Q: What does PBE+D3(BJ) give for a sheet of InGaS2 (two layers, turned 180°, S over Ga) (remark: doubtful)?
A: The ionization potential (IP) is 5.7 eV.